{"formula": "tetragonal tungsten(VI) oxide", "sg": "P4/nmm, tetragonal", "case": "-4.5% biaxial strain parallel to (110), zero out-of-plane strain", "xc": "GW (G0W0 from PBE)", "calculated direct gap Eg,dir [eV]": 1.213, "measured": "unstrained WO3 (P21/c): smallest direct gap 3.5 eV (direct optical gap, photoelectrochemical)"}